{"formula": "FeRu2Ga", "sg": "Fm-3m", "case": "at 6 GPa", "xc": "r2SCAN meta-GGA", "lattice parameter along the a axis [Å]": 5.908, "theoretical density [g cm⁻³]": 10.56, "average nearest-neighbour interatomic distance [Å]": 2.558, "average distance from the Ru site to its 8 nearest neighbors [Å]": 2.558}
{"formula": "BaLaAlO4", "sg": "I4mm", "xc": "ωB97X", "computed band gap [eV]": 9.3}
{"formula": "PdPtNi4B2", "sg": "Amm2", "case": "+1.6% biaxial strain in the (001) plane", "xc": "r²SCAN+rVV10", "atomic volume [Å³ per atom]": 10}
{"formula": "Tl₂ZnS₂", "sg": "No. 72", "xc": "MGGAC", "computed band gap [eV]": 1.4}
{"formula": "HfSn₂S₅Se", "sg": "No. 8", "case": "at 1.5 GPa", "xc": "rev-vdW-DF2", "atomic volume [Å³ per atom]": 22}
{"formula": "BaCaNH", "sg": "No. 186", "xc": "WC", "strong-absorption onset (α = 10 μm⁻¹) [eV]": 2.073, "R(589 nm) [%]": 31.15, "optical constant n at 589 nm": 3.436, "extinction coefficient at 589 nm": 0.533, "optical constant n at 193 nm": 1.665, "extinction coefficient at 193 nm": 1.200}
{"formula": "Mo2Sn3S6Se4", "sg": "P3m1", "xc": "r²SCAN+rVV10", "atomic volume [Å³ per atom]": 22}
{"formula": "YPd₆Sb", "sg": "No. 123", "xc": "DFT (PBEsol)", "electronic DOS in a window of about ±0.2 eV centered on the Fermi energy [states/eV per atom]": 0.363}
{"formula": "NbCrMo2C2N2", "sg": "P-3m1", "case": "+1.5% uniaxial strain along [11-20]", "xc": "PET-OMat-S (machine-learned potential)", "atomic volume [Å³ per atom]": 10}
{"formula": "HfPt₃Zn₂", "sg": "No. 123", "xc": "DFT (PBEsol)", "atomic volume [Å³ per atom]": 15}
{"formula": "Ta₄TiNbFe₂", "sg": "No. 123", "xc": "r2SCAN meta-GGA", "electronic DOS in a window of about ±0.2 eV centered on the Fermi energy [states/eV per atom]": 0.755, "near-E_F spin polarization [%]": 6.19, "largest local spin magnetic moment μ_spin [μB]": 1.576, "orbital magnetic moment of the most magnetic element [μB]": 0.039}
{"formula": "TaRuPd₄", "sg": "No. 216", "xc": "PBEsol+SOC", "computed band gap [eV]": 0.0}
{"formula": "tetragonal scheelite bismuth orthovanadate", "sg": "No. 88", "case": "-0.8% biaxial strain in the (001) plane", "xc": "WC", "orientationally averaged effective hole mass (harmonic average) [m_e]": 1.221}
{"formula": "AgCO3", "sg": "R-3c", "xc": "r2SCAN meta-GGA", "atomic volume [Å³ per atom]": 11}
{"formula": "chromium diarsenide", "sg": "No. 205", "xc": "HSE06 hybrid DFT", "magnetic moment [μ_B/atom]": 1.1}
{"formula": "LiMoPO", "sg": "Pmma", "case": "-2.4% biaxial strain in the (100) plane", "xc": "PBEsol+DMFT", "max. long-lived d moment (PM state) [μB]": 0.596, "largest instantaneous d-electron local moment [μB]": 1.830, "quasiparticle mass renormalisation": 1.547}